crystal; space group; system; functional; remark; result
wurtzite AlN; -; Be substitutional on Al paired with an Al vacancy, spin-polarized, total moment 1 μB at charge state +1 and 0 μB at charge state 0, not the lowest-energy structure but a metastable one at charge state +1; DFT (r2SCAN); "the same atoms are lower as another defect; may be a broken-symmetry spin state; the spin is unsure; the carrier changes its orbital on the way; from an extrapolated curve; such barriers missed their lab check, and real ones can be far lower"; "classical barrier for hole capture at charge state 0 (configuration-coordinate diagram) 0.18 eV; Marcus-theory energy barrier to hole capture, initial charge 0 0.15 eV"
TaN; Fm-3m; in tension along [111], other stresses relaxed; DFT (PBEsol); in r2SCAN the structure is unstable, or nearly so, even before it's strained; "σ_true at 45% tensile strain 101.7 GPa; σ_true at 47.5% tensile strain 103.6 GPa; σ_true at 50% tensile strain 104.5 GPa; σ_true at 52.5% tensile strain 104.7 GPa; σ_true at 55% tensile strain 104.2 GPa; σ_true at 57.5% tensile strain 103.0 GPa"
amorphous oxide with a metal composition of In:Ga:Zn = 3:1:2; -; "O atom (bonded to 1 In, 1 Ga and 1 Zn; 3.92 Å from the defect) at an O vacancy holding one H (charge -1; as H on metal; the missing O was bonded to 3 In; nearest metals In at 1.5 Å, In at 2.2 Å, Ga at 2.5 Å, In at 2.7 Å and In at 3.5 Å)"; HSE06 on r2SCAN geometries; "such values missed their lab check; a learned potential made the glass; it may ionize in a larger cell; metals trap two of the electrons, and in HSE06 such forms are almost never as stable as charge +1; includes a lasting rearrangement of the glass"; ¹⁷O C_Q 5.42 MHz
cubic BAs; F-43m; (111) ISF, ε∥ = −2% (biaxial, in-plane, tension positive); HSE06 on r2SCAN geometries; -; change in electron potential energy across the fault in the direction of the cation face -0.052 eV
Al in fcc Cu (at the Σ3 (112)[1-10] STGB); -; substitutional solute on the Cu site, 3.19 atoms nm⁻²; PBEsol + Landauer transport; "the same calculation in r2SCAN missed its lab check on pure metals' clean boundaries; may not be converged"; "change in specific resistance relative to the clean grain boundary 0.069 fΩ m²; resistance-area product 0.173 fΩ m²; average electron reflection coefficient 16.3 %; areal Landauer conductance 0.9438 ×10¹⁵ S/m²"
pristine wurtzite ZnO(10-10); -; reaction Zn* + BF3(g) → [1 B in Zn's place, with 1 F adsorbed]* + ZnF2(g) at a top Zn atom (originally bonded to 3 O), periodic surface cell, 1.34 nm² in area; rev-vdW-DF2//r2SCAN+rVV10; not checked against measurements; ΔE_rxn of the conversion 0.47 eV
initially bare Si(100), with buckled dimers (p(2×2)), then modified (added HCl: 3.4 per nm²); -; recoil ejection of Cl from the surface, kick along the outward normal to the Cl atom, which has 1 Cl-Si bond to the surface and is outermost, 1.18 nm² cell at 0 K, one trajectory after a recoil of 5.032 eV; r2SCAN molecular dynamics; -; "normal kinetic energy of the Cl atom at 10.18 fs 4.08 eV; normal kinetic energy of the Cl atom at 22.54 fs 2.74 eV; normal kinetic energy of the Cl atom at 37.94 fs 1.65 eV; normal kinetic energy of the Cl atom at 55.54 fs 0.97 eV; normal kinetic energy of the Cl atom at 79.74 fs 0.61 eV; normal kinetic energy of the Cl atom at 108.34 fs 0.47 eV"
SiH4 on the (101) surface of α-cristobalite SiO2 carrying 4.9 Si–H groups per nm²; -; 0.61 intact molecules per nm²; ωB97M-V//r2SCAN+rVV10; not checked against measurements; adsorbate binding energy Eb (more negative = stronger binding) -0.21 eV
decomposition of adsorbed Al(CH3CH(CH2)CH3)2(Me-amd) to adsorbed Al(CH3CH(CH2)CH3)2 and adsorbed Me-amd on the Al/Ni-terminated (110) surface of NiAl; -; Me-amd: N,N'-dimethylacetamidinate; harmonic transition-state theory on RPBE//rev-vdW-DF2; -; "log10 of the reverse reaction rate per site in s⁻¹ at unit coverages and 300 °C 5.5; log10 of the reactive sticking probability at 300 °C -16.6"
4H-SiC; P63mc; Zn substitutional on C, at the 2b Wyckoff position with 4 Si nearest neighbours, average distance 1.88 Å; hybrid DFT (HSE06); -; emission FWHM at 300 K for hole capture in charge state 0 0.40 eV
freestanding (11-20)-oriented α-Al2O3 (corundum structure, R-3c) film 6 cation layers thick; -; HCl adsorbed on both surfaces at 2 per 36 Å² each, indexed to lattice parameters 4.8, 4.8 and 13.0 Å; r2SCAN+rVV10; not checked against measurements; "out-of-plane distance between metal-ion layers 1 and 2, numbered from each free surface and averaged over the two 2.394 Å; out-of-plane distance between metal-ion layers 2 and 3, numbered from each free surface and averaged over the two 2.377 Å; out-of-plane distance between metal-ion layers 3 and 4, numbered from each free surface and averaged over the two 2.376 Å"
gaseous HfCl4(thf); -; name: tetrachloro(tetrahydrofuran)hafnium; B2GP-PLYP-D3(BJ)//ωB97X-D3(BJ); not checked against measurements; "vertical ionization potential 10.78 eV; ionization energy (adiabatic) 9.61 eV; vertical electron affinity EA_v 0.02 eV; EA (adiabatic) 0.49 eV; vertical detachment energy of the anion 1.30 eV"